First-principles data

- O-doped BP (F-43m, 6.25% of P sites substituted, 2.7×10²¹ cm⁻³), periodically repeated neutral impurity with 3m point symmetry, at the pure host's r2SCAN lattice constants, SOC not included: TASK on r2SCAN geometries (remark: not checked against measurements; the valence band edge is ill-defined) calculated average energy above E_v of the dopant-induced gap band in the majority-spin channel 0.48 eV, calculated bottom of the majority-spin impurity band in the band gap, measured from the valence band maximum 0.31 eV, calculated energy above E_v of the top of the majority-spin impurity band in the band gap 0.59 eV, filling fraction of the dopant-induced majority-spin band in the gap 100 %, projection of the spin-up (majority) in-gap impurity band onto the O atom 7 %, weight of the majority-spin in-gap impurity band on the neighbors of O 43 %
- Nb-substituted rutile GeO2 (P42/mnm) ([Nb] = 2.2×10²¹ cm⁻³, 6.25% of Ge sites), periodically doped with neutral impurities, r2SCAN cell parameters from before doping, excluding SOC: TASK on r2SCAN geometries (remark: not checked against measurements) calculated average energy above E_v of the dopant-induced gap band in the majority-spin channel 2.81 eV, calculated bottom of the majority-spin impurity band in the band gap, measured from the valence band maximum 2.70 eV, calculated energy above E_v of the top of the majority-spin impurity band in the band gap 2.88 eV, filling fraction of the dopant-induced majority-spin band in the gap 100 %, projection of the spin-up (majority) in-gap impurity band onto the Nb atom 80 %, weight of the majority-spin in-gap impurity band on the neighbors of Nb 4 %
- ZnSe (F-43m) with Sb on 6.25% of the Se sites (1.4×10²¹ cm⁻³), periodic array of neutral dopants, at the undoped r2SCAN lattice, no spin-orbit coupling: HSE06 on r2SCAN geometries (remark: not checked against measurements; its carriers are neither clearly free nor bound; the valence band edge is ill-defined) calculated average energy above E_v of the dopant-induced gap band in the majority-spin channel 0.12 eV, calculated bottom of the majority-spin impurity band in the band gap, measured from the valence band maximum -0.16 eV, calculated energy above E_v of the top of the majority-spin impurity band in the band gap 0.42 eV, filling fraction of the dopant-induced majority-spin band in the gap 100 %, projection of the spin-up (majority) in-gap impurity band onto the Sb atom 37 %, weight of the majority-spin in-gap impurity band on the neighbors of Sb 15 %
- 2H-MoTe2 (P63/mmc) substitutionally doped with zirconium to 5.4×10²⁰ cm⁻³ (4.17% of the molybdenum sites), 3D bulk layered phase, charge-neutral ordered dopants, undoped r2SCAN+rVV10 cell, mm2 dopant site, no spin-orbit: TASK on r2SCAN+rVV10 geometries (remark: not checked against measurements; another form is close in energy, and other methods may prefer it) calculated average energy above E_v of the dopant-induced gap band in the majority-spin channel 0.73 eV, calculated bottom of the majority-spin impurity band in the band gap, measured from the valence band maximum 0.55 eV, calculated energy above E_v of the top of the majority-spin impurity band in the band gap 0.82 eV, filling fraction of the dopant-induced majority-spin band in the gap 0.0 %, projection of the spin-up (majority) in-gap impurity band onto the Zr atom 1 %, weight of the majority-spin in-gap impurity band on the neighbors of Zr 6 %